- silicon, F_{Si}, defect charge +1, F in a relaxed off-site position, scattering by free carriers excluded, 1e20 defects per cm³: PBEsol (partly with r2SCAN force constants) + T-matrix and Boltzmann transport (remark: the same calculation in r2SCAN missed its lab check on dopants that give free carriers; from a small supercell, whose images affect the defect strongly; rough, as an atom is too loosely held to be harmonic) mean defect scattering rate of 1 THz phonons 7.8 ns⁻¹, mean defect scattering rate of 1.5 THz phonons 650 ns⁻¹, mean defect scattering rate of 2 THz phonons 79 ns⁻¹, mean defect scattering rate of 3 THz phonons 160 ns⁻¹, mean defect scattering rate of 4 THz phonons 130 ns⁻¹, mean defect scattering rate of 6 THz phonons 160 ns⁻¹
- 4H-SiC (P63mc), Au on C's site, 4H polytype, hexagonal (h) C site, charge +3, no free-carrier scattering, 1e20 defects/cm³: HSE06 (partly with r2SCAN force constants) + T-matrix and Boltzmann transport (remark: the same calculation in r2SCAN missed its lab check on dopants that give free carriers; the defect's scattering is probably a little low; from a small supercell, whose images affect the defect strongly) mean defect scattering rate of 2 THz phonons 510 ns⁻¹, mean defect scattering rate of 3 THz phonons 31 ns⁻¹, mean defect scattering rate of 4 THz phonons 20 ns⁻¹, mean defect scattering rate of 6 THz phonons 37 ns⁻¹, mean defect scattering rate of 8 THz phonons 120 ns⁻¹, mean defect scattering rate of 12 THz phonons 140 ns⁻¹